First-principles data

| compound | symmetry | theory | result |
|---|---|---|---|
| CoZn$_{15}$Sn$_{16}$Sb$_{16}$As$_{16}$ | P1, No. 1 | r2SCAN+rVV10 | atomic volume 27.8 Å^3/atom |
| intermetallic Sr$_2$AgCd | Amm2, No. 38 | r2SCAN | bulk modulus K 27 GPa |